Calculated properties

Task: estimate the r²SCAN result for rhombohedral calcium nitride bromide (Ca2NBr) (space group R-3m).
Answer: elastic stiffness constant C11 129 GPa, elastic stiffness constant C12 37.5 GPa, elastic stiffness constant C13 27.4 GPa, elastic stiffness constant C33 110 GPa, elastic stiffness constant C44 33.9 GPa and elastic stiffness constant C14 4.5 GPa